Simulation summary

We ran G0W0@ωB97X-D3(BJ)//ωB97X-D3(BJ) on gaseous In(acac)3 (name: tris(acetylacetonato)indium) (remark: not checked against measurements) and found that its binding energy of occupied level 26 (counted from the highest, with levels of like energy grouped) is 24.5 eV and its binding energy of occupied level 27 (counted from the highest, with levels of like energy grouped) is 31.2 eV.
We ran G0W0@ωB97X-D3(BJ)//ωB97X-D3(BJ) on gaseous Zn(EtCp)2 (name: bis(ethylcyclopentadienyl)zinc) (remark: not checked against measurements) and found that its binding energy of occupied level 26 (counted from the highest, with levels of like energy grouped) is 21.7 eV, its binding energy of occupied level 27 (counted from the highest, with levels of like energy grouped) is 22.3 eV, its binding energy of occupied level 28 (counted from the highest, with levels of like energy grouped) is 24.5 eV, its binding energy of occupied level 29 (counted from the highest, with levels of like energy grouped) is 26.0 eV and its binding energy of occupied level 30 (counted from the highest, with levels of like energy grouped) is 27.0 eV.